Computed values

amorphous mixed oxide of indium, gallium and zinc in the atomic proportions 1:3:2, O atom (bonded to 1 In and 2 Ga; 3.93 Å from the defect) at interstitial H (charge +1; as a hydroxyl; nearest metals Zn at 2.4 Å, Zn at 2.5 Å, In at 2.6 Å, Ga at 2.6 Å and In at 2.7 Å); r2SCAN (remark: such values missed their lab check; a learned potential made the glass); nuclear quadrupole coupling constant C_Q of ¹⁷O: 6.45 MHz; quadrupole asymmetry parameter η: 0.54
gaseous RhCl(PF3)2, name: chlorobis(trifluorophosphine)rhodium; ωB97M-V//ωB97X-D3(BJ); Rh 4d component of the MO emptied upon vertical ionization: 79 %; Rh 5s component of the MO emptied upon vertical ionization: 10 %; Cl 3p component of the MO emptied upon vertical ionization: 4 %; rms radius of the orbital vacated by ionization without geometry relaxation: 1.3 Å
N on O's site in amorphous InGaZnO4 of low density (5.24 g/cm³), at an O site originally bonded to Zn at 1.86 Å, Zn at 1.89 Å, In at 2.05 Å; r2SCAN (remark: a learned potential made the glass; not checked against measurements, and a related check on crystals missed; the RPA puts such levels lower in energy; one site in one model); E_c − ε(+/−): 0.93 eV
amorphous mixed oxide of indium, gallium and zinc in the atomic proportions 5:1:6, Zn atom (bonded to 5 O; 3.89 Å from the defect) at an O vacancy holding one H (charge +1; as H on metal; the missing O was bonded to 1 In, 1 Ga and 1 Zn; nearest metals Ga at 1.8 Å, In at 2.0 Å, Zn at 2.8 Å, In at 3.4 Å and Zn at 3.7 Å); LAK on r²SCAN geometries (remark: such values missed their lab check; a learned potential made the glass); ⁶⁷Zn quadrupole coupling constant (C_Q): -13.3 MHz
bare TiN(100), ordered monolayer of the thiol C12H26S (R-SH → RS* + ½ H2, R = dodecyl), 3.74 molecules per nm², 1 per cell; optB88-vdW on rev-vdW-DF2 geometries (remark: not checked against measurements); SAM formation energy per molecule vs the unfunctionalized surface and gas-phase precursor (negative if exothermic): -2.55 eV
the gas-phase reaction SiHBr3 → SiHBr2 + Br; CCSD(T)//PBE0-D3(BJ) (remark: not checked against measurements); reaction enthalpy at 298 K: 377.4 kJ mol⁻¹
substitutional chlorine impurity (Cl_O) in amorphous In-Ga-Zn-O of composition In:Ga:Zn = 1:1:2, oxygen position formerly bound to two zinc atoms at 1.94 and 2.00 Å, indium at 2.12 Å and gallium at 2.14 Å; HISS (remark: a learned potential made the glass; not checked against measurements; one site in one model; includes a lasting rearrangement of the glass); E_c − ε(+/−): -0.37 eV
gas-phase PF₃⁺ formation via e⁻ + Ni(CO)₃(PF₃) → Ni(CO)₃ + PF₃⁺ + 2e⁻; B2GP-PLYP-D3(BJ)//ωB97X-D3(BJ) (remark: not checked against measurements); minimum energy thermochemically required for the reaction at 0 K: 12.85 eV